DFT results

At the rev-vdW-DF2//r2SCAN+rVV10 level, SiHCl3 on am-InGaZnO4 with a surface OH concentration of 6.9×10¹⁴ cm⁻² (coverage 0.86 per nm², reacted: split into SiHCl2 (on O) and Cl (on Ga), 1 Si-Cl bond opened) (remark: not checked against measurements; one small patch, and a learned potential made the glass; the surface is metastable, as it has a lower form; other products may be lower) shows a reactive adsorption energy from the gas (negative if exothermic) of -1.91 eV.

According to scalar-relativistic r2SCAN, the isolated neutral Rb–Sr diatomic system (lowest electronic state found, positive if the Sr end is positive) has a dipole moment (2.2 Å apart) of -1.98 D, a dipole moment (2.4 Å apart) of -2.92 D, a dipole moment (2.6 Å apart) of -3.62 D, a dipole moment (2.8 Å apart) of -4.05 D, a dipole moment (3 Å apart) of -4.33 D and a dipole moment (3.25 Å apart) of -4.60 D.

According to DFT-HSE06, orthorhombic Pca2_1 Hf0.5Zr0.5O2 with La and Sc on 6.25% and 6.25% of the cation sites and compensating V_O on 3.12% of the O sites (stress-free, one quasi-random Hf14Zr14La2Sc2O62 cell, single domain, axis 1 the long one and 3 along the polarization as counted from fluorite) (remark: not checked against measurements; the polar phase is strongly distorted) has a piezoelectric constant e33 of -0.54 C/m², a piezoelectric constant e31 of -0.23 C/m², a piezoelectric constant e32 of -0.86 C/m², a piezoelectric constant e15 of 0.14 C/m² and a piezoelectric constant e24 of 0.71 C/m².

According to HSE06 on r2SCAN+rVV10 geometries, SrTiO3 (perovskite, 4 f.u.) with 1 Ga-for-Ti and 1 Ta-for-Ti substitutions (lowest arrangement found, stress-free, space group P4) (remark: not checked against measurements) has a computed band gap of 3.39 eV.

At the DFT-r2SCAN level, Co segregated to the coincidence interface between Cu(111) and Ru(0001) (one solute atom per 0.72 nm², matched at 13:12 surface cells, rotated by 16.1°, Ru strained by -2.7% and -2.7%) (remark: not checked against measurements; an idealized interface, with no sites tried inside the Ru; the conductor would break within itself first) shows a free-surface segregation energy from a substitutional site in bulk Cu (negative if bound) (solute on the Ru fracture surface) of 0.55 eV.

According to r2SCAN + spin-orbit coupling, Ca3Pd2 [R-3, No. 148] (r2SCAN structure) has a ballistic conductance per area (across the (0001) plane) of 0.271 ×10¹⁵ S/m², a ballistic conductance per area (across the (10-10) plane) of 0.224 ×10¹⁵ S/m², a ballistic conductance per area (across the (11-20) plane) of 0.224 ×10¹⁵ S/m² and a ballistic conductance per area (across the (10-11) plane) of 0.232 ×10¹⁵ S/m².

At the DFT (LDA) level, tetragonal ZrO2 in P42/nmc with Y at 6.25% of the cation sites, compensating O vacancies at 1.56% and non-compensating O vacancies at 3.12% of the O sites (stress-free, one quasi-random Zr30Y2O61 cell) (remark: not checked against measurements) shows a mean optical permittivity of 6.13.

According to rev-vdW-DF2, the reaction 2 TaI5(g) + 11 [Al(CH3)2Cl]2(g) → Ta2Al(s) + 10 Al(CH3)2I(g) + 11 Al(CH3)Cl2(g) + 13 CH3(g) (remark: this method missed its lab check, putting depositions too far uphill) has an electronic reaction energy of 34.76 eV, a reaction free energy with each gas at 1 bar (200 °C) of 16.21 eV, a reaction free energy with each gas at 1 bar (300 °C) of 12.76 eV and a reaction free energy with each gas at 1 bar (400 °C) of 9.36 eV.

At the PBEsol ΔSCF on r2SCAN+rVV10 geometries level, a Si atom (bonded to 4 O, and to Mo of the surface) of intact adsorbed Si(OEt)4 on bare Mo(110) (coverage 0.89 per nm²) (remark: not checked against measurements; partly dissociated, with a bond stretched by over 18%) shows a core-level Si 2p3/2 binding-energy shift (relative to Si bonded to 4 O in gaseous Si(OEt)4, after adding the adsorbate-free surface's work function) of -1.13 eV.

According to DFT-r2SCAN, an In atom (with a share of the trapped electrons; neighbours O at 2.14, 2.15, 2.29 and 2.31 Å; nearest metal In at 2.80 Å; 5.02 Å from the defect) at interstitial H (charge -1; as a hydroxyl; nearest metals Ga at 2.4 Å, In at 2.6 Å, Zn at 2.9 Å, Ga at 3.1 Å and Ga at 3.3 Å) in amorphous In-Ga-Zn oxide (In:Ga:Zn = 1:1:2) (remark: not checked against measurements; a learned potential made the glass; metals trap two of the electrons, and in HSE06 such forms are almost never as stable as charge +1; includes a lasting rearrangement of the glass; without the cell's charged background, about 0.2 eV higher per unit of positive charge; with the core hole its sign may differ) has an initial-state In 1s binding-energy shift (relative to its element's mean in the defect-free film) of 0.21 eV and an initial-state In 1s binding-energy shift (relative to the same atom without the defect) of 0.13 eV.

At the LAK level, NiSi2P3 [Imm2, No. 44] (r2SCAN structure, axes a < c < b) shows a product ρλ of resistivity and mean free path (constant mean free path, along a) of 18.3 ×10⁻¹⁶ Ω m², a product ρλ of resistivity and mean free path (constant mean free path, along b) of 78.2 ×10⁻¹⁶ Ω m², a product ρλ of resistivity and mean free path (constant mean free path, along c) of 79.5 ×10⁻¹⁶ Ω m² and a product ρλ of resistivity and mean free path (constant mean free path, from the conductivity's mean over directions) of 37.5 ×10⁻¹⁶ Ω m².

At the rev-vdW-DF2//r2SCAN+rVV10 level, the etch step HCl(g) → Cl (on 2 Zr) + H (on 1 O) (HCl splitting its H-Cl bond, starting over Zr and O) on bare m-ZrO2(001) (1.07 nm² cell) (remark: not checked against measurements; other bonds change too; the surface is metastable, as it has a lower form) shows an energy of the same dissociation (from the separated reactants to its lowest product found, which may be bonded otherwise than in the equation) of -2.41 eV.

According to DFT-HSE06, Sb-doped polar orthorhombic ZrO2 (Pca2₁) with Sb on 12.5% of cation sites and charge-compensating vacancies on 3.12% of O sites (stress-free, one quasi-random Zr28Sb4O62 cell, single domain, axis 1 the long one and 3 along the polarization as counted from fluorite) (remark: not checked against measurements; functionals disagree widely) has a piezoelectric constant e33 of -3.79 C/m².

At the transition-state theory on HSE06-D3(BJ)//r2SCAN+rVV10 level, (cyclopentadienyl)tris(dimethylamido)hafnium adsorbed on a full inhibitor layer of 1,2,4-triazole (bound by triazole + OH* → C2H2N3* + H2O; 3.4 per nm²) on amorphous SiO2 with 4.1 OH per nm² (1.45 nm² cell) (remark: not checked against measurements; one patch of a glass that a learned potential made; the slab has a lower form; with estimated vibrations) shows a Arrhenius activation energy of molecular desorption (250 °C) of 0.78 eV, a log10 of the rate constant of molecular desorption in s⁻¹ (150 °C) of 9.8, a log10 of the rate constant of molecular desorption in s⁻¹ (250 °C) of 11.6 and a log10 of the rate constant of molecular desorption in s⁻¹ (350 °C) of 12.8.

At the r2SCAN+rVV10//rev-vdW-DF2 level, the reaction HfCl* + H* → Hf* + HCl* on Si-terminated HfSi(210) (axes b < c < a) (remark: the same calculation in rev-vdW-DF2 missed its lab check; freeing the products takes more than this barrier; no saddle, and the path may rise further; a reactant or product has no intact minimum) shows an energy of the proposed path's top above the separately adsorbed reactants of 2.82 eV.

At the DFT-HSE06 level, an O vacancy with added 2 H near the interface of amorphous Al2O3 on bixbyite In2O3(001) (7.3 Å into the bixbyite In2O3 from interface 1) (remark: one site in one model; the passivant doesn't stay bonded at the defect) shows a net spin moment (charge state +4) of 0.00 μB.